{"formula": "Al1 Y5", "sg": "P4/mmm", "case": "(001) face, Y-terminated, with Al beneath", "xc": "r2SCAN", "work function Φ [eV]": 3.2}
{"formula": "Mg1 O10 Ti5", "sg": "P2₁/m", "case": "(001) face, terminated by 2 O, with MgO beneath", "xc": "r2SCAN", "work function Φ [eV]": 3.3}
{"formula": "anti-Th3P4-type La₄Sb₃", "case": "(100) face, Sb-terminated, with 2 La beneath", "xc": "r2SCAN+rVV10", "work function Φ [eV]": 3.3}
{"formula": "Ca6MgAl", "sg": "I4/mmm", "case": "(103) surface, ending in Mg over Ca", "xc": "r2SCAN", "work function Φ [eV]": 3.0}
{"formula": "Ca2 O6 Pt1 Rh1", "sg": "C2/m", "case": "(101) face, terminated by 2 O, with O beneath", "xc": "r2SCAN", "work function Φ [eV]": 5.5}
{"formula": "Co1 La1 Mn1 Si2", "sg": "I4̄m2", "case": "(103) face, Mn-terminated, with Si beneath", "xc": "r2SCAN", "work function Φ [eV]": 3.4}
{"formula": "B1 Rh6 Sn4", "sg": "P6₃/mmc", "case": "(101̄1) face, Rh₃Sn₂-terminated, with Sn beneath", "xc": "r2SCAN", "work function Φ [eV]": 4.4}
{"formula": "breithauptite (NiSb)", "sg": "P63/mmc", "case": "(10-11) surface, ending in Ni over Sb", "xc": "r2SCAN", "work function Φ [eV]": 4.4}
{"formula": "Cu1 Ga1 Ge1 Te4", "sg": "I4̄", "case": "(001) face, Ga-terminated, with 2 Te beneath", "xc": "r2SCAN+rVV10", "work function Φ [eV]": 4.6}
{"formula": "As4 S3 Si1 Y8", "sg": "R3̄m", "case": "(101̄1) face, terminated by half a plane of Y, with SiAs₂S beneath", "xc": "r2SCAN", "work function Φ [eV]": 2.2}
{"formula": "Cr1 Ni1 P1", "sg": "Pnma", "case": "(210) face, P-terminated, with Cr beneath", "xc": "r2SCAN", "work function Φ [eV]": 4.7}
{"formula": "Li2PtSb", "sg": "F-43m", "case": "(111) surface, ending in Li over Sb", "xc": "r2SCAN", "work function Φ [eV]": 2.9}
{"formula": "Pt1 Rh1 Si2 Y1", "sg": "P4/nmm", "case": "(001) face, Si-terminated, with 2 Rh beneath", "xc": "r2SCAN", "work function Φ [eV]": 4.9}
{"formula": "Cr2 Cu5 O10", "sg": "P1̄", "case": "(001) face, O-terminated, with O and Cu beneath", "xc": "r2SCAN", "work function Φ [eV]": 5.9}
{"formula": "V9O17", "sg": "P-1", "case": "(01-1) surface, ending in VO2 over O and V", "xc": "r2SCAN", "work function Φ [eV]": 5.5}
{"formula": "Cu1 Ni3", "sg": "P4/mmm", "case": "(100) face, terminated by half a plane of Ni, with NiCu beneath", "xc": "r2SCAN", "work function Φ [eV]": 4.4}
{"formula": "O1 Zr3", "sg": "R3̄c", "case": "(112̄3) face, terminated by half a plane of O, with 3 Zr beneath", "xc": "r2SCAN", "work function Φ [eV]": 3.7}
{"formula": "Ba1 Pt3", "sg": "R3̄m", "case": "(101̄1) face, Pt-terminated, with Pt and Ba beneath", "xc": "r2SCAN", "work function Φ [eV]": 4.3}
{"formula": "Ti1 Zn8 Zr3", "sg": "R3m", "case": "(101̄1) face, Zr-terminated, with 3 Zn and Ti beneath", "xc": "r2SCAN", "work function Φ [eV]": 3.9}
{"formula": "tetrapalladium sulfide (Pd₄S)", "sg": "P4̄2₁c", "case": "(101) face, Pd-terminated, with Pd and 2 Pd beneath", "xc": "r2SCAN", "work function Φ [eV]": 4.8}
{"formula": "Au1 Sn3 Sr3", "sg": "C2/m", "case": "(001) face, SrSn-terminated, with SrSn, SrSn and SrSn beneath", "xc": "r2SCAN", "work function Φ [eV]": 3.2}
{"formula": "Ba2 F2 O2 Pd1", "sg": "I4/mmm", "case": "(101) face, terminated by half a plane of PdO, with F beneath", "xc": "r2SCAN", "work function Φ [eV]": 4.3}
{"formula": "YPt2B", "sg": "P6222", "case": "(10-11) surface, ending in Y over YPt", "xc": "r2SCAN", "work function Φ [eV]": 2.8}
{"formula": "YbPo", "sg": "Fm-3m", "case": "(110) surface, ending in half a plane of YbPo over YbPo", "xc": "r2SCAN+rVV10", "work function Φ [eV]": 3.0}
{"formula": "Ag1 Sn1 Y1", "sg": "P6₃mc", "case": "(101̄0) face, terminated by half a plane of Y, with AgSn beneath", "xc": "r2SCAN", "work function Φ [eV]": 2.6}
{"formula": "Heusler Ni₂MnSb", "sg": "Fm3̄m", "case": "(111) face, terminated by half a plane of Sb, with Ni beneath", "xc": "r2SCAN", "work function Φ [eV]": 4.8}
{"formula": "Mo₆Fe₇ μ phase", "case": "(0001) face, terminated by 2 Mo, with Mo beneath", "xc": "r2SCAN", "work function Φ [eV]": 4.4}
{"formula": "Al2 Np1", "sg": "Fd3̄m", "case": "(100) face, Np-terminated, with 2 Al beneath", "xc": "r2SCAN", "work function Φ [eV]": 2.8}
{"formula": "Mo1 Nb15 O41", "sg": "C2", "case": "(201̄) face, terminated by O (out of 4 O), with Nb, half a plane of O, Nb, 2 O and NbO beneath", "xc": "r2SCAN", "work function Φ [eV]": 5.3}
{"formula": "Co7 Ni1 Si16", "sg": "Fm3̄m", "case": "(110) face, Co₃NiSi₈-terminated, with Co₄Si₈ beneath", "xc": "r2SCAN", "work function Φ [eV]": 5.1}
{"formula": "B2 TiRh", "sg": "Pm-3m", "case": "(111) surface, ending in Rh over Ti", "xc": "r2SCAN", "work function Φ [eV]": 4.4}
{"formula": "Mn3 Nb2 Ta1", "sg": "P4/mmm", "case": "(001) face, Mn-terminated, with Nb, Mn and Ta beneath", "xc": "r2SCAN", "work function Φ [eV]": 3.9}